First-principles data

Within r2SCAN with semicore states, amorphous InGaZnO₄ (no defects) (remark: such values missed their lab check; a learned potential made the glass) is found to have a ¹⁷O C_Q magnitude averaged over sites and over 8 quenched models of 3.62 MHz, a mean absolute C_Q(¹⁷O), min. of 8 quenched samples of 3.27 MHz, an upper end of the range of mean ¹⁷O C_Q magnitudes across 8 quenched samples of 3.86 MHz, a scatter (1σ) of the mean size of the quadrupole coupling C_Q of ¹⁷O (over 8 quenched samples) of 0.18 MHz, a mean size of the quadrupole coupling C_Q of ⁶⁷Zn (mean over 8 quenched samples) of 22.9 MHz and a mean size of the quadrupole coupling C_Q of ⁶⁷Zn (lowest of 8 quenched samples) of 20.2 MHz. The 99 O atoms in amorphous In-Ga-Zn oxide (In:Ga:Zn = 1:2:1) (defect-free, quenched sample 2) was studied in HSE06 on r2SCAN geometries (remark: such values missed their lab check; a learned potential made the glass), where its average absolute nuclear quadrupole coupling constant C_Q of ¹⁷O across all sites equals 4.36 MHz, its site-averaged magnitude of the ¹⁷O NMR quadrupolar coupling C_Q (64 sites with 3 metal atoms in the first coordination shell) equals 5.06 MHz and its site-averaged magnitude of the ¹⁷O NMR quadrupolar coupling C_Q (35 sites with 4 metal atoms in the first coordination shell) equals 3.07 MHz. Within LAK on r2SCAN geometries, the 96 O atoms in amorphous gallium-zinc oxide (2:1 Ga:Zn) (pristine, quenched model 1) (remark: such values missed their lab check; a learned potential made the glass) is found to have an average absolute nuclear quadrupole coupling constant C_Q of ¹⁷O across all sites of 4.46 MHz, a site-averaged magnitude of the ¹⁷O NMR quadrupolar coupling C_Q (78 sites with 3 metal atoms in the first coordination shell) of 4.80 MHz and a site-averaged magnitude of the ¹⁷O NMR quadrupolar coupling C_Q (17 sites with 4 metal atoms in the first coordination shell) of 2.88 MHz. Within r2SCAN with semicore states, an amorphous oxide with a metal composition of In:Ga:Zn = 5:1:3 (no defects) (remark: such values missed their lab check; a learned potential made the glass) is found to have a ¹⁷O C_Q magnitude averaged over sites and over 4 quenched models of 2.97 MHz, a mean absolute C_Q(¹⁷O), min. of 4 quenched samples of 2.79 MHz, an upper end of the range of mean ¹⁷O C_Q magnitudes across 4 quenched samples of 3.10 MHz, a scatter (1σ) of the mean size of the quadrupole coupling C_Q of ¹⁷O (over 4 quenched samples) of 0.15 MHz, a mean size of the quadrupole coupling C_Q of ⁶⁷Zn (mean over 4 quenched samples) of 21.7 MHz and a mean size of the quadrupole coupling C_Q of ⁶⁷Zn (lowest of 4 quenched samples) of 20.2 MHz. Within r2SCAN, the 105 O atoms in amorphous In-Ga-Zn oxide (In:Ga:Zn = 10:1:1) (defect-free, quenched sample 3) (remark: such values missed their lab check; a learned potential made the glass) is found to have an average absolute nuclear quadrupole coupling constant C_Q of ¹⁷O across all sites of 2.95 MHz, a site-averaged magnitude of the ¹⁷O NMR quadrupolar coupling C_Q (29 sites with 3 metal atoms in the first coordination shell) of 4.42 MHz and a site-averaged magnitude of the ¹⁷O NMR quadrupolar coupling C_Q (76 sites with 4 metal atoms in the first coordination shell) of 2.38 MHz. The 108 O atoms in amorphous indium-gallium oxide (1:1 In:Ga) (pristine, quenched model 3) was studied in r2SCAN (remark: such values missed their lab check; a learned potential made the glass), where its average absolute nuclear quadrupole coupling constant C_Q of ¹⁷O across all sites equals 4.19 MHz, its site-averaged magnitude of the ¹⁷O NMR quadrupolar coupling C_Q (73 sites with 3 metal atoms in the first coordination shell) equals 5.01 MHz and its site-averaged magnitude of the ¹⁷O NMR quadrupolar coupling C_Q (34 sites with 4 metal atoms in the first coordination shell) equals 2.49 MHz. amorphous In-Ga oxide (In:Ga = 3:1) (defect-free) was studied in HSE06 on r2SCAN geometries (remark: such values missed their lab check; a learned potential made the glass), where its ¹⁷O C_Q magnitude averaged over sites and over 4 quenched models equals 3.73 MHz, its mean absolute C_Q(¹⁷O), min. of 4 quenched samples equals 3.56 MHz, its upper end of the range of mean ¹⁷O C_Q magnitudes across 4 quenched samples equals 3.85 MHz, its scatter (1σ) of the mean size of the quadrupole coupling C_Q of ¹⁷O (over 4 quenched samples) equals 0.13 MHz, its mean size of the quadrupole coupling C_Q of ⁷¹Ga (mean over 4 quenched samples) equals 16.9 MHz and its mean size of the quadrupole coupling C_Q of ⁷¹Ga (lowest of 4 quenched samples) equals 15.8 MHz. Within r2SCAN, the 90 O atoms in amorphous oxide with a metal composition of In:Ga:Zn = 2:1:3 (pristine, quenched model 1) (remark: such values missed their lab check; a learned potential made the glass) is found to have an average absolute nuclear quadrupole coupling constant C_Q of ¹⁷O across all sites of 2.90 MHz, a site-averaged magnitude of the ¹⁷O NMR quadrupolar coupling C_Q (21 sites with 3 metal atoms in the first coordination shell) of 4.27 MHz and a site-averaged magnitude of the ¹⁷O NMR quadrupolar coupling C_Q (68 sites with 4 metal atoms in the first coordination shell) of 2.50 MHz. The 96 O atoms in amorphous oxide with a metal composition of In:Ga:Zn = 1:3:2 (pristine, quenched model 2) was studied in r2SCAN with semicore states (remark: such values missed their lab check; a learned potential made the glass), where its average absolute nuclear quadrupole coupling constant C_Q of ¹⁷O across all sites equals 4.28 MHz, its site-averaged magnitude of the ¹⁷O NMR quadrupolar coupling C_Q (67 sites with 3 metal atoms in the first coordination shell) equals 4.94 MHz and its site-averaged magnitude of the ¹⁷O NMR quadrupolar coupling C_Q (29 sites with 4 metal atoms in the first coordination shell) equals 2.77 MHz. Within r2SCAN, the 98 O atoms in amorphous In-Ga-Zn oxide (In:Ga:Zn = 2:2:1) (defect-free, quenched sample 5) (remark: such values missed their lab check; a learned potential made the glass) is found to have an average absolute nuclear quadrupole coupling constant C_Q of ¹⁷O across all sites of 3.70 MHz, a site-averaged magnitude of the ¹⁷O NMR quadrupolar coupling C_Q (54 sites with 3 metal atoms in the first coordination shell) of 4.65 MHz and a site-averaged magnitude of the ¹⁷O NMR quadrupolar coupling C_Q (44 sites with 4 metal atoms in the first coordination shell) of 2.53 MHz. Within HSE06 on r2SCAN geometries, the 96 O atoms in amorphous oxide with a metal composition of In:Ga:Zn = 4:2:3 (pristine, quenched model 2) (remark: such values missed their lab check; a learned potential made the glass) is found to have an average absolute nuclear quadrupole coupling constant C_Q of ¹⁷O across all sites of 3.77 MHz, a site-averaged magnitude of the ¹⁷O NMR quadrupolar coupling C_Q (40 sites with 3 metal atoms in the first coordination shell) of 5.11 MHz and a site-averaged magnitude of the ¹⁷O NMR quadrupolar coupling C_Q (56 sites with 4 metal atoms in the first coordination shell) of 2.81 MHz. Within HSE06 on r2SCAN geometries, an amorphous oxide with a metal composition of In:Ga:Zn = 2:1:2 (no defects) (remark: such values missed their lab check; a learned potential made the glass) is found to have a ¹⁷O C_Q magnitude averaged over sites and over 4 quenched models of 3.32 MHz, a mean absolute C_Q(¹⁷O), min. of 4 quenched samples of 3.18 MHz, an upper end of the range of mean ¹⁷O C_Q magnitudes across 4 quenched samples of 3.53 MHz, a scatter (1σ) of the mean size of the quadrupole coupling C_Q of ¹⁷O (over 4 quenched samples) of 0.15 MHz, a mean size of the quadrupole coupling C_Q of ⁶⁷Zn (mean over 4 quenched samples) of 22.2 MHz and a mean size of the quadrupole coupling C_Q of ⁶⁷Zn (lowest of 4 quenched samples) of 20.0 MHz. Within LAK on r2SCAN geometries, the 102 O atoms in amorphous oxide with a metal composition of In:Ga:Zn = 4:1:1 (pristine, quenched model 4) (remark: such values missed their lab check; a learned potential made the glass) is found to have an average absolute nuclear quadrupole coupling constant C_Q of ¹⁷O across all sites of 2.80 MHz, a site-averaged magnitude of the ¹⁷O NMR quadrupolar coupling C_Q (25 sites with 3 metal atoms in the first coordination shell) of 4.18 MHz and a site-averaged magnitude of the ¹⁷O NMR quadrupolar coupling C_Q (77 sites with 4 metal atoms in the first coordination shell) of 2.34 MHz. Within LAK on r2SCAN geometries, the 84 O atoms in amorphous oxide with a metal composition of In:Ga:Zn = 1:1:4 (pristine, quenched model 3) (remark: such values missed their lab check; a learned potential made the glass) is found to have an average absolute nuclear quadrupole coupling constant C_Q of ¹⁷O across all sites of 2.91 MHz, a site-averaged magnitude of the ¹⁷O NMR quadrupolar coupling C_Q (21 sites with 3 metal atoms in the first coordination shell) of 4.29 MHz and a site-averaged magnitude of the ¹⁷O NMR quadrupolar coupling C_Q (63 sites with 4 metal atoms in the first coordination shell) of 2.44 MHz. Within LAK on r2SCAN geometries, the 102 O atoms in amorphous oxide with a metal composition of In:Ga:Zn = 1:4:1 (pristine, quenched model 2) (remark: such values missed their lab check; a learned potential made the glass) is found to have an average absolute nuclear quadrupole coupling constant C_Q of ¹⁷O across all sites of 4.20 MHz, a site-averaged magnitude of the ¹⁷O NMR quadrupolar coupling C_Q (74 sites with 3 metal atoms in the first coordination shell) of 4.69 MHz and a site-averaged magnitude of the ¹⁷O NMR quadrupolar coupling C_Q (27 sites with 4 metal atoms in the first coordination shell) of 2.82 MHz. Within HSE06 on r2SCAN geometries, the 90 O atoms in amorphous In-Zn oxide (In:Zn = 1:1) (defect-free, quenched sample 4) (remark: such values missed their lab check; a learned potential made the glass) is found to have an average absolute nuclear quadrupole coupling constant C_Q of ¹⁷O across all sites of 2.70 MHz, a site-averaged magnitude of the ¹⁷O NMR quadrupolar coupling C_Q (13 sites with 3 metal atoms in the first coordination shell) of 4.37 MHz, a site-averaged magnitude of the ¹⁷O NMR quadrupolar coupling C_Q (73 sites with 4 metal atoms in the first coordination shell) of 2.42 MHz and a site-averaged magnitude of the ¹⁷O NMR quadrupolar coupling C_Q (4 sites with 5 metal atoms in the first coordination shell) of 2.37 MHz. The 108 O atoms in amorphous Ga₂O₃ (pristine, quenched model 2) was studied in LAK on r2SCAN geometries (remark: such values missed their lab check; a learned potential made the glass), where its average absolute nuclear quadrupole coupling constant C_Q of ¹⁷O across all sites equals 4.68 MHz, its site-averaged magnitude of the ¹⁷O NMR quadrupolar coupling C_Q (3 sites with 2 metal atoms in the first coordination shell) equals 5.09 MHz, its site-averaged magnitude of the ¹⁷O NMR quadrupolar coupling C_Q (93 sites with 3 metal atoms in the first coordination shell) equals 4.96 MHz and its site-averaged magnitude of the ¹⁷O NMR quadrupolar coupling C_Q (12 sites with 4 metal atoms in the first coordination shell) equals 2.38 MHz. Within r2SCAN with semicore states, the 90 O atoms in amorphous oxide with a metal composition of In:Ga:Zn = 1:1:2 (pristine, quenched model 2) (remark: such values missed their lab check; a learned potential made the glass) is found to have an average absolute nuclear quadrupole coupling constant C_Q of ¹⁷O across all sites of 3.50 MHz, a site-averaged magnitude of the ¹⁷O NMR quadrupolar coupling C_Q (41 sites with 3 metal atoms in the first coordination shell) of 4.67 MHz and a site-averaged magnitude of the ¹⁷O NMR quadrupolar coupling C_Q (49 sites with 4 metal atoms in the first coordination shell) of 2.52 MHz. Within r2SCAN, the 108 O atoms in amorphous In-Ga oxide (In:Ga = 1:5) (defect-free, quenched sample 2) (remark: such values missed their lab check; a learned potential made the glass) is found to have an average absolute nuclear quadrupole coupling constant C_Q of ¹⁷O across all sites of 4.83 MHz, a site-averaged magnitude of the ¹⁷O NMR quadrupolar coupling C_Q (91 sites with 3 metal atoms in the first coordination shell) of 5.20 MHz and a site-averaged magnitude of the ¹⁷O NMR quadrupolar coupling C_Q (17 sites with 4 metal atoms in the first coordination shell) of 2.80 MHz. Within HSE06 on r2SCAN geometries, the 102 O atoms in amorphous oxide with a metal composition of In:Ga:Zn = 2:3:1 (pristine, quenched model 2) (remark: such values missed their lab check; a learned potential made the glass) is found to have an average absolute nuclear quadrupole coupling constant C_Q of ¹⁷O across all sites of 4.33 MHz, a site-averaged magnitude of the ¹⁷O NMR quadrupolar coupling C_Q (64 sites with 3 metal atoms in the first coordination shell) of 5.23 MHz and a site-averaged magnitude of the ¹⁷O NMR quadrupolar coupling C_Q (37 sites with 4 metal atoms in the first coordination shell) of 2.73 MHz. The 81 O atoms in amorphous indium-zinc oxide (1:3 In:Zn) (pristine, quenched model 4) was studied in HSE06 on r2SCAN geometries (remark: such values missed their lab check; a learned potential made the glass), where its average absolute nuclear quadrupole coupling constant C_Q of ¹⁷O across all sites equals 2.49 MHz, its site-averaged magnitude of the ¹⁷O NMR quadrupolar coupling C_Q (6 sites with 3 metal atoms in the first coordination shell) equals 3.84 MHz, its site-averaged magnitude of the ¹⁷O NMR quadrupolar coupling C_Q (71 sites with 4 metal atoms in the first coordination shell) equals 2.40 MHz and its site-averaged magnitude of the ¹⁷O NMR quadrupolar coupling C_Q (4 sites with 5 metal atoms in the first coordination shell) equals 2.01 MHz. an amorphous oxide with a metal composition of In:Ga:Zn = 3:1:2 (no defects) was studied in LAK on r2SCAN geometries (remark: such values missed their lab check; a learned potential made the glass), where its ¹⁷O C_Q magnitude averaged over sites and over 7 quenched models equals 3.02 MHz, its mean absolute C_Q(¹⁷O), min. of 7 quenched samples equals 2.78 MHz, its upper end of the range of mean ¹⁷O C_Q magnitudes across 7 quenched samples equals 3.26 MHz, its scatter (1σ) of the mean size of the quadrupole coupling C_Q of ¹⁷O (over 7 quenched samples) equals 0.16 MHz, its mean size of the quadrupole coupling C_Q of ⁶⁷Zn (mean over 7 quenched samples) equals 20.6 MHz and its mean size of the quadrupole coupling C_Q of ⁶⁷Zn (lowest of 7 quenched samples) equals 18.4 MHz. The 78 O atoms in amorphous indium-zinc oxide (1:5 In:Zn) (pristine, quenched model 1) was studied in LAK on r2SCAN geometries (remark: such values missed their lab check; a learned potential made the glass), where its average absolute nuclear quadrupole coupling constant C_Q of ¹⁷O across all sites equals 2.28 MHz, its site-averaged magnitude of the ¹⁷O NMR quadrupolar coupling C_Q (6 sites with 3 metal atoms in the first coordination shell) equals 3.47 MHz, its site-averaged magnitude of the ¹⁷O NMR quadrupolar coupling C_Q (67 sites with 4 metal atoms in the first coordination shell) equals 2.20 MHz and its site-averaged magnitude of the ¹⁷O NMR quadrupolar coupling C_Q (5 sites with 5 metal atoms in the first coordination shell) equals 1.90 MHz. Within r2SCAN, the 84 O atoms in amorphous oxide with a metal composition of In:Ga:Zn = 1:3:6 (pristine, quenched model 1) (remark: such values missed their lab check; a learned potential made the glass) is found to have an average absolute nuclear quadrupole coupling constant C_Q of ¹⁷O across all sites of 3.62 MHz, a site-averaged magnitude of the ¹⁷O NMR quadrupolar coupling C_Q (34 sites with 3 metal atoms in the first coordination shell) of 4.85 MHz and a site-averaged magnitude of the ¹⁷O NMR quadrupolar coupling C_Q (49 sites with 4 metal atoms in the first coordination shell) of 2.75 MHz. The 90 O atoms in amorphous gallium-zinc oxide (1:1 Ga:Zn) (pristine, quenched model 2) was studied in r2SCAN with semicore states (remark: such values missed their lab check; a learned potential made the glass), where its average absolute nuclear quadrupole coupling constant C_Q of ¹⁷O across all sites equals 4.24 MHz, its site-averaged magnitude of the ¹⁷O NMR quadrupolar coupling C_Q (59 sites with 3 metal atoms in the first coordination shell) equals 4.94 MHz and its site-averaged magnitude of the ¹⁷O NMR quadrupolar coupling C_Q (31 sites with 4 metal atoms in the first coordination shell) equals 2.91 MHz. Within r2SCAN, an amorphous oxide with a metal composition of In:Ga:Zn = 2:1:1 (no defects) (remark: such values missed their lab check; a learned potential made the glass) is found to have a ¹⁷O C_Q magnitude averaged over sites and over 7 quenched models of 3.55 MHz, a mean absolute C_Q(¹⁷O), min. of 7 quenched samples of 3.32 MHz, an upper end of the range of mean ¹⁷O C_Q magnitudes across 7 quenched samples of 3.79 MHz, a scatter (1σ) of the mean size of the quadrupole coupling C_Q of ¹⁷O (over 7 quenched samples) of 0.18 MHz, a mean size of the quadrupole coupling C_Q of ⁶⁷Zn (mean over 7 quenched samples) of 22.7 MHz and a mean size of the quadrupole coupling C_Q of ⁶⁷Zn (lowest of 7 quenched samples) of 20.0 MHz. Within LAK on r2SCAN geometries, the 84 O atoms in amorphous In-Zn oxide (In:Zn = 1:2) (defect-free, quenched sample 1) (remark: such values missed their lab check; a learned potential made the glass) is found to have an average absolute nuclear quadrupole coupling constant C_Q of ¹⁷O across all sites of 2.36 MHz, a site-averaged magnitude of the ¹⁷O NMR quadrupolar coupling C_Q (9 sites with 3 metal atoms in the first coordination shell) of 3.65 MHz, a site-averaged magnitude of the ¹⁷O NMR quadrupolar coupling C_Q (72 sites with 4 metal atoms in the first coordination shell) of 2.20 MHz and a site-averaged magnitude of the ¹⁷O NMR quadrupolar coupling C_Q (3 sites with 5 metal atoms in the first coordination shell) of 2.41 MHz. The 90 O atoms in amorphous oxide with a metal composition of In:Ga:Zn = 5:1:6 (pristine, quenched model 1) was studied in r2SCAN (remark: such values missed their lab check; a learned potential made the glass), where its average absolute nuclear quadrupole coupling constant C_Q of ¹⁷O across all sites equals 2.89 MHz, its site-averaged magnitude of the ¹⁷O NMR quadrupolar coupling C_Q (17 sites with 3 metal atoms in the first coordination shell) equals 3.97 MHz and its site-averaged magnitude of the ¹⁷O NMR quadrupolar coupling C_Q (72 sites with 4 metal atoms in the first coordination shell) equals 2.66 MHz.